DFT results

Task: estimate the r2SCAN+rVV10 result for Sn4SiGe3Se12 (space group P1).
Answer: density 5.060 g/cm³, mean distance to the nearest neighbour 2.419 Å, lattice constant a 7.220 Å, lattice constant b 7.505 Å, lattice constant c 10.46 Å and mean distance from Ge to its 4 nearest neighbours 2.374 Å

Task: estimate the r2SCAN result for NaBe₄As₃ (space group P4/mmm).
Answer: density 3.598 g/cm³, mean distance to the nearest neighbour 2.395 Å, lattice constant a 3.726 Å, lattice constant c 9.434 Å and mean distance from the Na site to its 20 nearest neighbours 3.558 Å

Q: What does r2SCAN give for Sc₂HfRu₂ (space group P3̄m1)?
A: The density is 8.042 g/cm³, the mean distance to the nearest neighbour is 2.741 Å, the lattice constant a is 4.453 Å, the lattice constant c is 5.658 Å and the mean distance from the Ru site to its 11 nearest neighbours is 2.861 Å.

Q: What does r2SCAN give for LaScAsTe (space group R3m)?
A: The density is 5.892 g/cm³, the mean distance to the nearest neighbour is 2.883 Å, the lattice constant a is 4.151 Å, the lattice constant c is 21.89 Å and the mean distance from the La site to its 6 nearest neighbours is 3.163 Å.

Q: What does PBEsol give for ordered HgS₀.₂₅Se₀.₇₅ (space group Pmmm)?
A: The density is 10.03 g/cm³, the mean distance to the nearest neighbour is 2.774 Å, the lattice constant a is 3.949 Å, the lattice constant b is 5.683 Å, the lattice constant c is 7.901 Å and the mean distance from the Hg site to its 6 nearest neighbours is 2.809 Å.

Q: What does r2SCAN give for Ra₂YMoO₆ (space group Fm3̄m) (biaxial ε∥ = +1.5%, (001) plane)?
A: The density is 7.829 g/cm³, the mean distance to the nearest neighbour is 2.214 Å, the shortest distance from Ra to its first shell of neighbours is 3.010 Å, the longest distance from Ra to its first shell of neighbours is 3.044 Å and the strain normal to the (001) plane is -0.842 %.

Q: What does PBEsol give for Hf₆Nb₂WIn₃ (space group Cmmm)?
A: The density is 12.34 g/cm³, the mean distance to the nearest neighbour is 2.911 Å, the lattice constant a is 4.897 Å, the lattice constant b is 14.69 Å, the lattice constant c is 6.677 Å and the mean distance from the W site to its 8 nearest neighbours is 2.870 Å.

Q: What does HSE06 give for Ruddlesden-Popper Ba₂SnO₄ (space group I4/mmm)?
A: The density is 6.643 g/cm³, the mean distance to the nearest neighbour is 2.229 Å, the lattice constant a is 4.152 Å, the lattice constant c is 13.26 Å and the mean distance from the Ba site to its 8 nearest neighbours is 2.851 Å.
As measured, it has a = 4.13, c = 13.27 Å. As measured, Ba2SnO4 (I4/mmm) has a density of 6.4 g/cm³ (nanostructure, experimental, nanocrystalline powder, hydrostatic in toluene).